Within DFT (LDA), ZrIn3CN3 in Pm-3m (remark: doubtful: it includes the strain energy of another functional's geometry) is found to have a ΔH_mix relative to In4CN3 (Pm-3m) and Zr4CN3 (Pm-3m) of 58.27 meV/atom.